We ran ωB97M-V/C-PCM//B3LYP-D4 on the aqueous-phase reaction in which the ClO⁻ anion oxidizes the Si-H bond of a Si(SiH3)2F-H cluster used to model silicon (3 additional explicit water molecules, 1 M etchant, stepwise oxidation) (remark: this method missed its lab check) and found that its Gibbs energy of the reactant complex relative to the separated reactants (25 °C) is 21.1 kJ/mol, its Gibbs energy of the intermediate relative to the separated reactants (adduct, 25 °C) is -6.4 kJ/mol, its Gibbs energy of the second transition state relative to the separated reactants (H-O forms, Si-H breaks and O-Cl breaks, 25 °C) is 51.0 kJ/mol and its Gibbs energy of the product complex relative to the separated reactants (25 °C) is -405.7 kJ/mol.
When gaseous GeH2(tBu) (name: (tert-butyl)dihydridogermanium) is calculated with binary-encounter-Bethe (BEB) theory on G0W0 levels//ωB97X-D3(BJ) (remark: not checked against measurements), the total electron-impact ionization cross section at 70 eV is 16.5 Å², the total electron-impact ionization cross section at 100 eV is 15.7 Å², the total electron-impact ionization cross section at 200 eV is 12.0 Å², the total electron-impact ionization cross section at 500 eV is 6.85 Å² and the total electron-impact ionization cross section at 1000 eV is 4.10 Å².
We ran LAK on r2SCAN geometries on a Zn atom (bonded to 4 O; 3.78 Å from the defect) at an O vacancy holding one H (charge -1; as H on metal; the missing O was bonded to 2 In, 1 Ga and 1 Zn; nearest metals In at 2.0 Å, In at 2.2 Å, Zn at 2.5 Å, Ga at 3.0 Å and Zn at 3.1 Å) in non-crystalline In–Ga–Zn oxide with [In]:[Ga]:[Zn] = 2:1:3 (remark: such values missed their lab check; a learned potential made the glass; metals trap two of the electrons, and in HSE06 such forms are almost never as stable as charge +1) and found that its quadrupole coupling C_Q of ⁶⁷Zn is 19.8 MHz.
When OH/Ni(100), clean surface (associative (non-dissociative) adsorption at 1.04 nm⁻²) is calculated with r2SCAN+rVV10, the net Bader charge on the adsorbate is -0.61 e, the work function change on adsorption is -0.48 eV and the magnitude of the adsorbate's Hirshfeld spin moment is 0.09 μB.
When interstitial O near the interface of SiO2 on Si0.5Ge0.5(001) strained to Si (8.6 Å into the Si0.5Ge0.5 from interface 1, bonded to 2 Si at charge 0) is calculated with TASK (remark: one site in one model; shallow levels aren't counted), the stable charge across the gap of Si0.5Ge0.5 is 0.00 e.
We ran DFT (r2SCAN) on the F-43m phase of ZnTe with Cl-for-Te substitution at 6.25% of the Te positions (doping level 1.1×10²¹ cm⁻³) (neutral dopants in a periodic supercell, undoped r2SCAN+rVV10 lattice parameters) (remark: the same calculation in HSE06 missed its lab check) and found that its change from spin-orbit coupling in the optical effective mass (undoped host with as many electrons in rigid bands) is 1 %.
When an O atom (bonded to 2 In and 1 Zn; 3.11 Å from the defect) at interstitial H (charge -1; as H on metal; nearest metals Zn at 1.6 Å, Ga at 2.9 Å, In at 3.0 Å, Zn at 3.0 Å and In at 3.5 Å) in non-crystalline In–Ga–Zn oxide with [In]:[Ga]:[Zn] = 2:1:2 is calculated with LAK on r2SCAN geometries (remark: such values missed their lab check; a learned potential made the glass; usually not the lowest form at this charge), the quadrupole coupling C_Q of ¹⁷O is 5.64 MHz.
We ran rev-vdW-DF2 on an ordered monolayer of the sulfonic acid C10H5F17O3S (R-SO3H → RSO3* + H*, R = 1H,1H,2H,2H-perfluorodecyl, H* on a surface anion) on bare anatase TiO2(101) (2.58 molecules per nm², 1 per cell) (remark: this kind of calculation missed its lab check; such changes were mostly too negative) and found that its change in work function on coating (the step in the vacuum level, with no band bending) is 0.06 eV.